Computed values

| Compound | Case | Method | Remark | Binding energy of the Mo 3d5/2 photoemission line (zero at the Fermi level, calibrated using one measured line) [eV] | Molybdenum 3d5/2 core-electron binding energy shift (ΔCEBE) from the same level in the substrate [eV] |
|---|---|---|---|---|---|
| clean Mo(110) surface | surface Mo atom (bonded to 10 Mo, and to I of the adsorbate; level with the adsorbate-free surface's top heavy atom; one of 6 alike) beside intact adsorbed HfI4, adsorbate coverage of 0.89 per nm² | PBEsol ΔSCF on r²SCAN+rVV10 geometries | its lab check passed, but had no case like this; partly dissociated, with a bond stretched by over 18% | 227.69 | -0.21 |